Simulation summary

r²SCAN predicts that a-H₄₅C₂₀B₁₉N₁₆ (density 1.889 g/cm³) (remark: a learned potential made the glass) has a dielectric constant κ (static) of 5.32.
r²SCAN predicts that a-(SiO₂)₀.₇₇₈(Al₂O₃)₀.₁₁₁(CaO)₀.₁₁₁ (remark: a learned potential made the glass) has a dielectric constant κ (static) of 5.19.
r²SCAN predicts that a-(ZrO₂)₀.₅₃₈(TiO₂)₀.₃₈₇(La₂O₃)₀.₀₇₅ (remark: a learned potential made the glass) has a dielectric constant κ (static) of 25.0.
r²SCAN gives a-Si₂₅Te₄₀Se₃₅ (at.%) (remark: a learned potential made the glass) a dielectric constant κ (static) of 8.86.
r²SCAN gives a-Si₀.₆₉Al₀.₃₁O₀.₇₇₄N₀.₇₁₄ (remark: a learned potential made the glass) a dielectric constant κ (static) of 7.53.
r²SCAN predicts that amorphous In20As12Te68 (remark: a learned potential made the glass) has a dielectric constant κ (static) of 31.0.
r²SCAN gives a-Si₀.₈₃B₀.₁₇O₀.₂₅₉N₁.₁₀₄ (remark: a learned potential made the glass) a dielectric constant κ (static) of 7.89.